DFT results

ordered GaP0.8As0.2 (space group I-4m2, No. 119); AM05 (remark: doubtful); m_e* 0.16 m_e
FrPbF3 (space group Pm-3m), Ge substituting for Pb, 1 in 7; DSH; calculated largest E_g near the Fermi energy 5.176 eV; calculated ε(lowest unoccupied) − ε(highest occupied) 5.176 eV
MgCdSSe (space group P4/mmm), (110) surface, 8.2 Å film; r²SCAN; CBM depth below vacuum 4.7 eV
Cu2NiSiO5 (space group C2/m), neutral O vacancy (site 1 of 4), 36-atom cell; r²SCAN; mean radial displacement of the defect's first coordination shell (positive outward) -0.148 angstrom; maximum displacement of a host atom from its unrelaxed position 0.424 angstrom
Co2Al3 (space group P-3m1); TPSS; average DOS within approximately ±0.4 eV of the Fermi level 0.735 states/eV per atom
Sr3Cr2O8 (space group C2, No. 5), (100)-oriented surface, 8.6 Å film; HSE; maximum atom-resolved spin moment 1.607 Bohr magnetons
CrFe2Pd8 (space group C2/m, No. 12); rMS-RPBEl (remark: not the ground state); average DOS within approximately ±0.4 eV of the Fermi level 0.904 states/eV per atom; degree of spin polarisation around E_F -5.75 %; maximum atom-resolved spin moment 3.398 Bohr magnetons
TaSiC2 (space group Cm, No. 8), (010)-oriented surface, 6.5 Å film; HSE; valence band maximum below the vacuum level 4.2 eV
Y2CuZnAs2O2 (space group P-4m2, No. 115), Ag-for-Zn substitution (AgZn), 1 in 4; HSE (remark: doubtful); substitutional energy 1.1 eV
lithium niobate-type MgTiO3, Ba-for-Ti substitution (BaTi), 1 in 14; HISS; calculated largest E_g near the Fermi energy 3.073 eV; cell spin magnetic moment 2 Bohr magnetons; maximum atom-resolved spin moment 0.632 Bohr magnetons [expt.: undoped MgTiO3 (geikielite, R-3): band gap = 3.7 eV]
Ba6GaSb2 (space group P31m), neutral O interstitial, 27-atom cell; r²SCAN; maximum displacement of a host atom from its unrelaxed position 0.557 angstrom
Zr3TiPt4Pd8 (space group I4/mmm, No. 139); GGA-PBEsol; bulk modulus K 217 GPa
Fe3Co2Ni3 (space group P4mm, No. 99); SevenNet-l3i5 (machine-learned potential); bulk modulus K 184 GPa
Ca2ZnO3 (space group Immm, No. 71); rigid-ion Morse (force field); mean atomic volume 12 A^3/atom
In3Ga2As2PSb2 (space group C2, No. 5); GGA-PBEsol (remark: doubtful: it relaxed to a cell whose proportions differ from the given one's by over 8%); enthalpy of mixing ΔH_mix from the I-4m2 end members In3Ga2As3Sb2 and In3Ga2P3Sb2 1.114 meV/atom
MoCoGe (space group Pnma, No. 62), (001)-oriented surface, 10.4 Å film; SevenNet-l3i5 (machine-learned potential); γ_surf 2.0 J/m²